First-principles data

Q: What does LAK with a full core hole on r2SCAN geometries give for an O atom (of a hydroxyl; neighbours Zn at 2.14 Å (which has 5 O), In at 2.15 Å (6 O), In at 2.57 Å (6 O); H at 0.979 Å; 0.98 Å from the defect) at interstitial H (charge +1; as a hydroxyl; nearest metals Zn at 2.4 Å, In at 2.5 Å, In at 2.7 Å, Ga at 3.0 Å and In at 3.0 Å) in amorphous In-Ga-Zn oxide (In:Ga:Zn = 3:1:2) (1 eV broadening, energy scale calibrated to ZnO's measured peak) (remark: not checked against measurements; a learned potential made the glass)?
A: The peak absorption cross section at the oxygen K edge (1st peak out of 3) is 1.12 Mb, the O K-edge XAS peak cross-section (peak 2 of 3) is 1.04 Mb and the O K-edge absorption cross section at the 3rd of 3 peaks is 0.34 Mb.

Q: What does LAK with a full core hole on r2SCAN geometries give for an O atom (neighbours Ga at 1.82 Å (which has 4 O), Ga at 1.84 Å (5 O), Zn at 2.10 Å (4 O)) in amorphous InGaZnO4 (defect-free, quenched sample 2, 1 eV broadening, energy scale calibrated to ZnO's measured peak) (remark: not checked against measurements; a learned potential made the glass)?
A: The peak absorption cross section at the oxygen K edge (1st peak out of 3) is 1.34 Mb, the O K-edge XAS peak cross-section (peak 2 of 3) is 0.66 Mb and the O K-edge absorption cross section at the 3rd of 3 peaks is 0.47 Mb.

Task: estimate the LAK with a full core hole on r2SCAN geometries result for an O atom (of a hydroxyl; neighbours Zn at 2.03 Å (which has 4 O), Zn at 2.08 Å (4 O), In at 2.28 Å (6 O); H at 0.996 Å; 1.0 Å from the defect) at interstitial H (charge +1; as a hydroxyl; nearest metals Zn at 2.3 Å, Zn at 2.6 Å, In at 2.6 Å, In at 2.6 Å and Ga at 2.8 Å) in amorphous InGaZnO_x (In/Ga/Zn molar ratio 5/1/3) (spectrum broadened by 1 eV, photon energies calibrated using the experimental ZnO peak) (remark: not checked against measurements; a learned potential made the glass).
Answer: σ_abs at the only O K-edge peak 1.87 Mb

Q: What does r2SCAN with half a core hole give for an O atom (neighbours Zn at 1.90 Å (which has 4 O), Zn at 1.90 Å (4 O), In at 2.10 Å (5 O)) in amorphous InGaZnO_x (In/Ga/Zn molar ratio 1/1/4) (defect-free, melt-quenched sample 1, broadened by 1 eV, energy scale aligned to the experimental peak of ZnO) (remark: not checked against measurements; a learned potential made the glass)?
A: The peak absorption cross section at the oxygen K edge (1st peak out of 5) is 0.78 Mb, the O K-edge XAS peak cross-section (peak 2 of 5) is 0.84 Mb, the O K-edge absorption cross section at the 3rd of 5 peaks is 0.94 Mb, the peak absorption cross section σ_peak at the oxygen K edge (4th peak out of 5) is 0.89 Mb and the peak absorption cross section σ_peak at the oxygen K edge (5th peak out of 5) is 0.50 Mb.